Simulation summary

Task: estimate the rev-vdW-DF2 result for ordered K₀.₅Na₀.₅GaTe₂ (#97).
Answer: theoretical band gap 0.3 eV

Q: What does LDA give for bismuth at the titanium position in Mg₂TiGeO₆ (#146) (1 in 4)?
A: The net spin moment of the cell is 1 μB and the largest spin moment on one atom is 0.184 μB.